First-principles data

Sb$_{4}$Ta$_{2}$O$_{11}$ (P$\bar{1}$, triclinic), (001) in-plane biaxial strain of -1.5% by r2SCAN -> lattice parameter a 6.563 Å, b 7.441 Å, c-axis length 10.16 Å, crystallographic density D$_{x}$ 6.975 g/cm³, average nearest-neighbor distance 1.978 Å, minimum distance from Sb to its nearest neighbors 1.984 Å
Co$_{2}$N (P4$_{2}$/mnm, tetragonal) by r2SCAN -> lattice parameter a 4.404 Å, c-axis length 2.799 Å, crystallographic density D$_{x}$ 8.066 g/cm³, average nearest-neighbor distance 1.858 Å; vs measured: Co2N (Pnnm): density 7.66 g/cm³ (X-ray density)